First-principles data

At the r²SCAN with spin–orbit coupling level, electrons in cubic Rb2PtCl6 (rubidium hexachloroplatinate) (Fm-3m) shows a thermopower S with 1e+18 carriers/cm³ at 600 K of -638 uV/K, a thermopower S with 1e+19 carriers/cm³ at 600 K of -440 uV/K, a thermopower S with 1e+20 carriers/cm³ at 600 K of -247 uV/K and a thermopower S with 1e+21 carriers/cm³ at 600 K of -85 uV/K.
According to HSE06 with spin–orbit coupling, electrons in rhombohedral YAuO2 (R-3m) has a thermopower S with 1e+18 carriers/cm³ at 600 K of -589 uV/K, a thermopower S with 1e+19 carriers/cm³ at 600 K of -391 uV/K, a thermopower S with 1e+20 carriers/cm³ at 600 K of -202 uV/K and a thermopower S with 1e+21 carriers/cm³ at 600 K of -64 uV/K.
According to r²SCAN with spin–orbit coupling, electrons in orthorhombic La6BO6N3 (Cmcm) has a thermopower S with 1e+18 carriers/cm³ at 600 K of -551 uV/K, a thermopower S with 1e+19 carriers/cm³ at 600 K of -353 uV/K and a thermopower S with 1e+20 carriers/cm³ at 600 K of -161 uV/K.
According to HSE06 with spin–orbit coupling, electrons in cubic BeAlB (F-43m) has a thermopower S with 1e+18 carriers/cm³ at 600 K of -19 uV/K, a thermopower S with 1e+19 carriers/cm³ at 600 K of -184 uV/K, a thermopower S with 1e+20 carriers/cm³ at 600 K of -146 uV/K and a thermopower S with 1e+21 carriers/cm³ at 600 K of -46 uV/K.